Calculated properties

We ran DFT (r2SCAN) on W impurity at the Σ7 (321)[-111] symmetric tilt grain boundary of face-centered cubic Ir (solute at the Ir site with the most free volume, 1 atom per 0.83 nm²) (remark: this method missed its lab check) and found that its segregation energy from substitutional solution in bulk iridium (negative when the solute is bound) is 0.09 eV.